Compound & Case & Theory & Remark & Result \\
\hline
amorphous In-Ga oxide (In:Ga = 1:2) & 48 Ga atoms, defect-free, quenched sample 4 & HSE06 on r2SCAN geometries & such values missed their lab check; a learned potential made the glass & mean absolute ⁷¹Ga quadrupolar coupling constant C_Q over all sites 17.4 MHz; average magnitude of C_Q(⁷¹Ga) for the 26 Ga atoms bonded to 4 O 19.2 MHz; average magnitude of C_Q(⁷¹Ga) for the 19 Ga atoms bonded to 5 O 16.2 MHz; average magnitude of C_Q(⁷¹Ga) for the 3 Ga atoms bonded to 6 O 9.7 MHz \\
amorphous GaZnO_x (Ga/Zn = 1/5) & 12 Ga atoms, defect-free, quenched sample 7 & HSE06 on r2SCAN geometries & such values missed their lab check; a learned potential made the glass & mean absolute ⁷¹Ga quadrupolar coupling constant C_Q over all sites 16.0 MHz; average magnitude of C_Q(⁷¹Ga) for the 11 Ga atoms bonded to 4 O 16.1 MHz \\